one Cu adatom on Cu(100) with substitutional Zn at x = 0.25 in the first atomic layer
functional: r²SCAN+rVV10
remark: this method missed its lab check on metal adatoms; the added element's arrangement is assumed
adsorption energy relative to the free atom (negative = bound): -3.342 eV